Simulation summary

OsAs2Se [P1]
functional: r2SCAN
magnetic moment per atom: 0.0 μB/atom

As23 Sb1 Se24 Tc1 Te23 [P1]
functional: r2SCAN+rVV10
magnetic moment per atom: 0.0 μB/atom